| Formula | Case | Theory | Remark | Result |
|---|---|---|---|---|
| Ni(PF₃)₄(g) + SiH₂I₂(g) → NiSi(s) + 4 PF₃(g) + 2 HI(g) | - | r2SCAN+rVV10//rev-vdW-DF2 | this method missed its lab check, putting depositions too far uphill | reaction free energy with each gas at 1 bar (200 °C) -0.27 eV |
| reaction of Mo(PF₃)₆ gas with 18 CH₃CH₂OH gas to form solid molybdenum, 18 CH₃CHO(g), 6 PH₃(g) and 18 HF(g) | - | optB88-vdW//rev-vdW-DF2 | this method missed its lab check, putting depositions too far uphill | reaction free energy with each gas at 1 bar (400 °C) -0.43 eV |
| reaction 1/2 [Cu(Me-amd)]2(g) → Cu(s) + CH3CHNCH3(g) + HCN(g) + 1/2 H2(g) | Me-amd: N,N'-dimethylacetamidinate | optB88-vdW//rev-vdW-DF2 | this method missed its lab check, putting depositions too far uphill | reaction free energy with each gas at 1 bar (200 °C) -0.38 eV; reaction free energy with each gas at 1 bar (300 °C) -0.69 eV; reaction free energy with each gas at 1 bar (400 °C) -1.01 eV |
| reaction Ru(Me-amd)2(CO)2(g) + 4 NH3(g) → Ru(s) + 8 HCN(g) + 2 CO(g) + 11 H2(g) | Me-amd: N,N'-dimethylacetamidinate | rev-vdW-DF2 | this method missed its lab check, putting depositions too far uphill | reaction free energy with each gas at 1 bar (400 °C) 0.35 eV |